First-principles data

DFT-HSE06 predicts that the Zr–F complex (ZrY–FO) in C-type Y2O3 (most stable configuration of each charge state) (remark: the supercell may bias an open shell's anisotropy; not checked against measurements) has a lower bound over defect orientations of the formation energy change per unit tensile biaxial strain in the (001) plane, charge +1, Fermi level at VBM of 4 meV/%, a biaxial strain coefficient of the defect formation energy ((001) plane, tensile positive), highest value over all orientations, charge state +1, Fermi energy at the valence-band edge of 33 meV/%, a dE_f/dε for uniaxial stress ∥ [110] (ε > 0 in tension, q = +1, EF = E_VBM, min. over orientations) of -18 meV/% and a max. dE_f/dε over orientations (uniaxial stress ∥ [110], tensile ε > 0, q = +1, EF = E_VBM) of 45 meV/%.
DD-r²SCAN predicts that the F–Ca complex (FO–CaAl) in α-Al2O3 (most stable configuration of each charge state) (remark: the supercell may bias an open shell's anisotropy; not checked against measurements) has a strain derivative of the defect formation energy, dE_f/dε, for biaxial tension in the (001) plane, q = +1, EF at the VBM of -297 meV/%, a dE_f/dε for uniaxial stress ∥ [100] (ε > 0 in tension, q = +1, EF = E_VBM, min. over orientations) of -158 meV/% and a max. dE_f/dε over orientations (uniaxial stress ∥ [100], tensile ε > 0, q = +1, EF = E_VBM) of -55 meV/%.
DFT-r2SCAN predicts that the W–La complex (WHf–LaZr) in ordered Hf0.5Zr0.5O2 (#7) (ordered phase of the alloy, minimum-energy defect configuration at each q) (remark: the supercell may bias an open shell's anisotropy; not checked against measurements) has a slope of the defect formation energy versus biaxial strain in the (001) plane (tensile positive) for charge state 0 of -173 meV/% and a slope of defect formation energy vs. axial tensile strain, uniaxial stress in the [100] direction, q = 0 of -39 meV/%.
HSEsol predicts that Li on Mg's site next to Sc on Mg's site in MgO (Fm-3m) (in its lowest form at each charge) (remark: the supercell may bias an open shell's anisotropy; not checked against measurements) has a lower bound over defect orientations of the formation energy change per unit tensile biaxial strain in the (001) plane, charge +1, Fermi level at VBM of -67 meV/%, a biaxial strain coefficient of the defect formation energy ((001) plane, tensile positive), highest value over all orientations, charge state +1, Fermi energy at the valence-band edge of -50 meV/%, a dE_f/dε for uniaxial stress ∥ [110] (ε > 0 in tension, q = +1, EF = E_VBM, min. over orientations) of -40 meV/% and a max. dE_f/dε over orientations (uniaxial stress ∥ [110], tensile ε > 0, q = +1, EF = E_VBM) of -19 meV/%.
DD-r²SCAN gives Nb on Sn's site next to Zn on Sn's site in rutile SnO2 (P42/mnm) (in its lowest form at each charge) (remark: the supercell may bias an open shell's anisotropy; not checked against measurements) a strain derivative of the defect formation energy, dE_f/dε, for biaxial tension in the (001) plane, q = +1, EF at the VBM of -37 meV/%, a dE_f/dε for uniaxial stress ∥ [100] (ε > 0 in tension, q = +1, EF = E_VBM, min. over orientations) of -12 meV/% and a max. dE_f/dε over orientations (uniaxial stress ∥ [100], tensile ε > 0, q = +1, EF = E_VBM) of -2 meV/%.
DFT-HSE06 gives the W–La complex (WHf–LaHf) in monoclinic HfO2 (most stable configuration of each charge state) (remark: the supercell may bias an open shell's anisotropy; not checked against measurements) a strain derivative of the defect formation energy, dE_f/dε, for biaxial tension in the (001) plane, q = -1, EF at the VBM of -226 meV/% and a slope of defect formation energy vs. tensile strain, uniaxial stress along [100], charge -1, Fermi level at the valence band edge of -112 meV/%.
DFT-HSE06 gives the vacancy–Ti complex (VN–TiSi) in beta-Si3N4 (#176) (most stable configuration of each charge state) (remark: the supercell may bias an open shell's anisotropy; not checked against measurements) a slope of the defect formation energy versus biaxial strain in the (001) plane (tensile positive) for charge state 0 of 5 meV/%, a dE_f/dε for uniaxial stress ∥ [100] (ε > 0 in tension, q = 0, min. over orientations) of -24 meV/% and a dE_f/dε for uniaxial stress ∥ [100] (ε > 0 in tension, q = 0, max. over orientations) of 18 meV/%.
DFT-HSE06 predicts that the vacancy–Nb complex (VO–NbZr) in monoclinic ZrO2 (most stable configuration of each charge state) (remark: the supercell may bias an open shell's anisotropy; not checked against measurements) has a slope of the defect formation energy versus biaxial strain in the (001) plane (tensile positive) for charge state 0 of 40 meV/% and a slope of defect formation energy vs. axial tensile strain, uniaxial stress in the [100] direction, q = 0 of 10 meV/%.
DFT-HSE06 gives the B–Al complex (BSi–AlSi) in Si2N2O (#36) (most stable configuration of each charge state) (remark: the supercell may bias an open shell's anisotropy; not checked against measurements) a strain derivative of the defect formation energy, dE_f/dε, for biaxial tension in the (001) plane, q = -1, EF at the VBM of 21 meV/% and a slope of defect formation energy vs. tensile strain, uniaxial stress along [100], charge -1, Fermi level at the valence band edge of -12 meV/%.
DD-r²SCAN gives the O–Sn complex (O_i–Sn_Si) in alpha-quartz SiO2 (most stable configuration of each charge state) (remark: the supercell may bias an open shell's anisotropy; not checked against measurements) a strain derivative of the defect formation energy, dE_f/dε, for biaxial tension in the (001) plane, q = +2, EF at the VBM of -60 meV/%, a dE_f/dε for uniaxial stress ∥ [100] (ε > 0 in tension, q = +2, EF = E_VBM, min. over orientations) of -69 meV/% and a max. dE_f/dε over orientations (uniaxial stress ∥ [100], tensile ε > 0, q = +2, EF = E_VBM) of 32 meV/%.